reduced-density amorphous InGaZnO4 (ρ = 4.75 g cm⁻³), 96 O atoms, defect-free, quenched sample 7
functional: LAK on r2SCAN geometries
remark: such values missed their lab check; a learned potential made the glass
¹⁷O C_Q magnitude averaged over all sites: 3.88 MHz
¹⁷O QCC C_Q (mean magnitude over the 66 oxygen atoms coordinated to 3 metal centers): 4.40 MHz
¹⁷O QCC C_Q (mean magnitude over the 30 oxygen atoms coordinated to 4 metal centers): 2.74 MHz